Simulation summary

At the PBE0-D3(BJ) level, gaseous MnCp(CO)2(NMe3) shows a shortest centre–ligand Mn–C bond length of 1.758 angstrom, a longest Mn-C bond length, centre to ligand of 2.170 angstrom, a Mn-N bond distance, center to ligand of 2.137 angstrom, an IAO partial charge of the central Mn atom of 0.61 e and a QTAIM charge on the central Mn of 0.97 e.
At the PBE0-D3(BJ) level, gaseous Mn(CF3)(CO)5 shows a shortest centre–ligand Mn–C bond length of 1.826 angstrom, a longest Mn-C bond length, centre to ligand of 2.085 angstrom, an IAO partial charge of the central Mn atom of 0.44 e and a QTAIM charge on the central Mn of 1.01 e.
According to ωB97X-D3(BJ), gaseous MnMe(CO)4⁺ (quartet, cation of: tetracarbonyl(methyl)manganese) (remark: a ground state's spin is unsure) has a shortest centre–ligand Mn–C bond distance of 2.025 angstrom, a longest Mn–C distance from the central atom to a ligand of 2.238 angstrom, a minimum C-Mn-C angle of 86 degrees and a ∠(C–Mn–C)_max of 179 degrees.